We ran r²SCAN+rVV10 on the band of the umbrella of CH3 bonded to N (4 modes per cell) at the reacting site after the step Hf-O-H* + SiH(NMe2)3 → Hf-O-SiH(NMe2)2* + HNMe2 (earlier: HfCl4 binds at O-H and loses Cl as HCl, then H2O replaces the grafted group's Cl with OH, releasing HCl (three times)) on α-cristobalite SiO2(101) with 4.9 single silanols per nm² (1.6 nm² cell) (remark: such values missed their lab check in r2SCAN+rVV10; the product may have lower forms) and found that its harmonic freq. (intensity-weighted avg.) is 1441 cm^-1 and its ω_harm (D in place of H) is 1074 cm^-1.

When a near-interface V_Si for SiO2 on polar-face 4H-SiC (model 4) (1.3 Å into the 4H-SiC from interface 2, the C face, (000-1), of 4H-SiC against SiO2, at a site bonded to 4 C) is calculated with DFT-r2SCAN (remark: one site in one model; the defect moves or rebonds away from this site; the same calculation in HSE06 missed its lab check), the effective electron correlation energy, U_eff, of the defect in charge state -2 is 0.37 eV.

We ran DFT-HSE06 on an N atom (bonded to 1 H at 1.00 Å and 3 Ga at 1.96 Å; bonded to the added H; 1.4 Å into the GaN from the interface at the Ga face (0001) of GaN) at interstitial H (charge +1; 2.4 Å into the GaN from the interface at the Ga face (0001) of GaN) in a stack of pseudomorphic Al0.25Ga0.75N layer on a GaN(0001) substrate (remark: one small model of the interface; the alloy is an ordered stand-in) and found that its IAO partial charge on N in the ground state is -0.79 e.

When a Ga atom (bonded to 4 O; 3.18 Å from the defect) at an O vacancy (charge 0; the missing O was bonded to 1 In and 2 Ga; nearest metals In at 1.6 Å, Ga at 1.7 Å, Ga at 2.4 Å, Ga at 3.2 Å and Ga at 3.7 Å) in a-InGaO (In:Ga = 1:2) is calculated with DFT-r2SCAN (remark: such values missed their lab check; a learned potential made the glass), the C_Q(⁷¹Ga) is -10.9 MHz and the asymmetry ηQ of the quadrupole coupling tensor is 0.38.

When the clean Ir(100) surface after uptake of 0.9 F atoms/nm² (1.18 nm² cell) is calculated with r²SCAN+rVV10, the mean Bader charge of added F bonded to 2 Ir is -0.61 e and the mean length of the F-Ir bonds formed by added F with Ir coordination number 2 is 2.104 Å.

We ran DFT-r2SCAN on v_Si-B_Ge in zinc-blende SiGe (an ordered alloy, net spin 0 μB at charge +1 and 1 μB at charge 0) (remark: one charge would lose its carrier to a band; depends on the cell's size; from an extrapolated curve; such barriers missed their lab check, and real ones can be far lower) and found that its activation barrier for capture of an electron at charge +1, Marcus model is 1.90 eV and its Marcus hole-capture barrier, q = 0 is 0.03 eV.

We ran ωB97M-V//PBE0-D3(BJ) on the gas-phase reaction Ti(tBu)(OMe)3 → Ti(OMe)3 + tBu (remark: unsure, as CCSD(T) disagrees) and found that its reaction Gibbs free energy at 500 K and 1 bar is 87 kJ/mol and its reaction Gibbs free energy at 700 K and 1 bar is 44 kJ/mol.

When one gallium atom incorporated on the titanium sublattice of Ti5Si3 at 1.1 Å below the Si/Ti-terminated (0001) face is calculated with rev-vdW-DF2, the Ga height above the topmost atoms of the clean surface is -0.72 Å, the Ga off-centering distance is 0.41 Å, the closest gallium–silicon contact distance is 2.48 Å, the closest gallium–titanium contact distance is 2.91 Å, the Bader charge of the gallium atom is 0.01 e and the largest host-lattice atomic displacement u_max is 0.11 Å.